DFT results

Q: What does r2SCAN give for a Ga atom (bonded to 4 O; to 5 O without the defect; 2.38 Å from the defect) at an O vacancy (charge +2; the missing O was bonded to 1 Ga and 2 Zn; nearest metals Ga at 2.4 Å, Zn at 2.7 Å, Zn at 2.7 Å, Zn at 2.7 Å and Zn at 2.8 Å) in amorphous Ga-Zn oxide (Ga:Zn = 1:5) (remark: not checked against measurements; a learned potential made the glass; without the cell's charged background, about 0.2 eV higher per unit of positive charge; with the core hole its sign may differ)?
A: The initial-state Ga 1s binding-energy shift (relative to its element's mean in the defect-free film) is 0.46 eV and the initial-state Ga 1s binding-energy shift (relative to the same atom without the defect) is 0.38 eV.

Q: What does collision-limit rate theory on PBE0-D3(BJ)//ωB97X-D3(BJ) give for the ligand-exchange pathway from AlH2Cl + BH3 to AlH3 + BH2Cl in the gas phase (remark: not checked against measurements; no saddle was found, and the real rate may be far lower; the pair may be trapped as a complex)?
A: The log10 of an upper bound on the rate constant in cm³ molecule⁻¹ s⁻¹ (100 °C, high-pressure limit) is -17.7, the log10 of an upper bound on the rate constant in cm³ molecule⁻¹ s⁻¹ (200 °C, high-pressure limit) is -15.9, the log10 of an upper bound on the rate constant in cm³ molecule⁻¹ s⁻¹ (300 °C, high-pressure limit) is -14.7 and the log10 of an upper bound on the rate constant in cm³ molecule⁻¹ s⁻¹ (400 °C, high-pressure limit) is -13.8.

Task: estimate the DD-PBE0 on HSE06 geometries result for a Ti–O defect pair (Ti_Si–O_C) in 4H-CSi (4H polytype, charge -1, spin 1/2, on the hexagonal site of C and the quasi-cubic site of Si, about Cs symmetry, nucleus: Si with 3 C at 1.88 to 1.93 Å and 1 Ti at 2.61 Å, 2.61 Å from the atom with the most spin).
Answer: net spin on the atom (in its Voronoi cell) 0.011 electrons

Q: What does r2SCAN on HSE06 geometries give for a Ni-on-Si substitution (Ni_Si) in sinoite (N2OSi2) (charge -2, spin 1, about C1 symmetry, nucleus: Si with 1 O at 1.65 Å and 3 N at 1.65 to 1.75 Å, 3.04 Å from the atom with the most spin)?
A: The net spin on the atom (in its Voronoi cell) is 0.006 electrons.

Q: What does r2SCAN give for an In atom (with a share of the trapped electrons; neighbours O at 2.06, 2.20, 2.25 and 2.38 Å; nearest metal In at 2.92 Å; 1.62 Å from the defect) at an O vacancy with one H 4.1 Å away (charge -1; as H on metal; the missing O was bonded to 3 In and 1 Ga; the metals nearest to the vacant site are In at 1.6 Å, In at 1.7 Å, In at 2.5 Å, In at 3.3 Å and In at 3.4 Å) in amorphous 4:1:1 indium-gallium-zinc oxide (remark: a learned potential made the glass; it may ionize in a larger cell; metals trap two of the electrons, and in HSE06 such forms are almost never as stable as charge +1)?
A: The gain of s electrons in the atom's sphere (relative to the same atom without the defect) is 0.07.

Task: estimate the DD-r2SCAN result for Sr on Hf's site next to W on Hf's site in HfZrO4 (Pc) (an ordered alloy, in its lowest form at each charge) (remark: its two charges lie on unlike sites or axes; not checked against measurements).
Answer: transition level above valence band (-1/-2) 4.20 eV, pressure coefficient of the transition level's height above the valence band (-1/-2) 17 meV/GPa and pressure coefficient of the transition level's depth below the conduction band (-1/-2) -3 meV/GPa

Task: estimate the LAK on r2SCAN geometries result for an O atom (bonded to 2 In and 1 Ga; 1.80 Å from the defect) at interstitial H (charge +1; as a hydroxyl; nearest metals Ga at 2.4 Å, In at 2.6 Å, Zn at 2.9 Å, In at 3.1 Å and In at 3.2 Å) in amorphous 5:1:6 indium-gallium-zinc oxide (remark: such values missed their lab check; a learned potential made the glass).
Answer: quadrupole coupling C_Q of ¹⁷O 3.71 MHz

Task: estimate the harmonic transition-state theory on r2SCAN+rVV10//rev-vdW-DF2 result for the surface reaction Al(C2H5)F_ads → AlF_ads + C2H5_ads at the Al/Ru-terminated (110) surface of RuAl (remark: the same calculation in rev-vdW-DF2 missed its lab check on barriers; the slab's lower magnetic state isn't used).
Answer: log10 of the forward rate constant in s⁻¹ (200 °C) 11.5, log10 of the forward rate constant in s⁻¹ (300 °C) 11.6, log10 of the forward rate constant in s⁻¹ (400 °C) 11.7 and log10 of the backward rate constant in s⁻¹ (300 °C, per site at unit coverages) 8.1

Task: estimate the r2SCAN+rVV10 result for hexagonal La2O3(0001) dosed from the pristine state to 0.8 adsorbed HF per nm² (1.20 nm² cell) (remark: a rebuilt layer, which a real surface needn't reach).
Answer: mean Bader charge before the modification (surface La bonded to 1 F of the added atoms) 2.09 e, mean Bader charge after the modification (surface La bonded to 1 F of the added atoms) 2.10 e, mean length of the intact back bonds to O before the modification (surface La bonded to 1 F of the added atoms) 2.572 Å and mean length of the intact back bonds to O after the modification (surface La bonded to 1 F of the added atoms) 2.487 Å

Q: What does r2SCAN give for diffusion of interstitial Rh in Si3Ti5 (P63/mcm) (remark: a structure wasn't relaxed in its final electronic state)?
A: The magnetic moment of Rh (in the lowest state) is 0 μB, the relaxation volume (in the lowest state) is 16.2 Å³, the shortest Rh-Ti distance (in the lowest state) is 2.24 Å and the shortest Rh-Si distance (in the lowest state) is 2.90 Å.

Task: estimate the ωB97M(2) with measured sublimation enthalpies result for the reaction MoF5(g) + 5/4 SiHCl3(g) + 5/4 H2(g) → Mo(s) + 5/4 SiF4(g) + 15/4 HCl(g) (remark: the same calculation in ωB97M-V missed its lab check).
Answer: reaction enthalpy at 298 K -4.12 eV

Q: What does r2SCAN give for Fe migration by the vacancy mechanism in HfN (Fm-3m) (on Hf's site, paired with a vacancy of Hf)?
A: The Bader charge of Fe (at the transition state) is 0.65 e, the magnetic moment of Fe (at the transition state) is 2.50 μB, the relaxation volume (at the transition state) is 1.2 Å³ and the shortest Fe-N distance (at the transition state) is 2.04 Å.